Simulation summary

Sr2AuAs (Fm-3m, No. 225); DFT (PBEsol); mean atomic volume: 26.4 Å³ per atom
InAl2GaP2Sb2 (Pm, No. 6); PET-OMAD-S (machine-learned potential); G_H: 29.11 GPa; VRH-averaged elastic modulus E: 75.13 GPa; Poisson's ratio (Voigt–Reuss–Hill average): 0.290; empirical Vickers hardness estimate: 4.396 GPa; polycrystalline longitudinal sound velocity: 4.721 km s⁻¹; v_t (polycrystal): 2.567 km s⁻¹
full-Heusler HfPd2Sn, in the unit cell of TiPd2Sn; DFT (PBEsol); calculated E_gap: 0.00 eV
BaSnF6 (barium hexafluorostannate) (Fm-3m, No. 225), +1.6% isotropic strain within the (001) plane; HSE06 hybrid DFT; calculated E_gap: 8.01 eV
Cs2RbNa3As2 (R-3m, No. 166); OFR2; E_form: -0.37 eV atom⁻¹
HfRuCoP2 (I-4m2); r2SCAN meta-GGA; e-ph resistivity at 300 K (I ∥ ab): 58.57 μΩ·cm; phonon resistivity ρ_ph parallel to c at T = 300 K: 23.84 μΩ·cm; total EPC strength λ: 0.701; electron MFP at 300 K: 3.435 nm
SrAg2S2 (P-3m1, No. 164); HSE06 hybrid DFT (remark: without LO-TO splitting); highest phonon wavenumber at q = 0 (without LO–TO splitting): 253 cm⁻¹
InGaAlSb3 (C2221, No. 20); DFT (PBEsol); harmonic average of the effective mass of holes over crystal directions: 0.058 m0; G_H: 26.61 GPa; VRH-averaged elastic modulus E: 67.60 GPa; Poisson's ratio (Voigt–Reuss–Hill average): 0.270; empirical Vickers hardness estimate: 4.018 GPa
Cu6MgAl (Fm-3m, No. 225); EAM (force field); polycrystalline longitudinal sound velocity: 4.609 km s⁻¹; v_t (polycrystal): 1.832 km s⁻¹; Θ_D (elastic): 256.3 K
PdNiSi (P42/mmc, No. 131); DFT (PBEsol); basal-plane ρλ: 14.78 10⁻¹⁶ Ω m²; ρλ product along [001]: 6.636 10⁻¹⁶ Ω m²; Poisson's ratio (Voigt–Reuss–Hill average): 0.359; polycrystalline longitudinal sound velocity: 5.748 km s⁻¹; v_t (polycrystal): 2.694 km s⁻¹; Θ_D (elastic): 377.6 K
A15 V3Pt (Pm-3n), +0.75% uniaxial strain along [110]; CHGNet 0.3.0 (machine-learned potential); strain energy: -0.031 meV per atom; longitudinal stress in uniaxial tension (+) or compression (−): 0.132 GPa
Ti2RhPtGa2 (P-6m2, No. 187); DFT (PBEsol); E_form: -0.81 eV atom⁻¹